Calculated properties

Crystal	Space group	System	Functional	Remark	Result
Hf2ZrTiO8	Pmm2, #25	neutral vacancy on the oxygen sublattice (site 8 of 8), 24-atom cell	GGA-PBE	doubtful	total magnetic moment per cell 0.123 Bohr magnetons; largest on-site spin moment 0.014 Bohr magnetons
Hf3Se5S	P31m, #157	nanosheet, 2 layers	r²SCAN+D3(BJ)	-	E_vac − E_VBM 6.0 eV
TiTaAl4	Amm2, #38	(010) surface, 3.9 Å film	GGA-PBEsol	-	work function φ 4.2 eV
1T-HfS2	P-3m1	sheet, 3 layers	DFT-LDA	-	E_vac − E_CBM 5.5 eV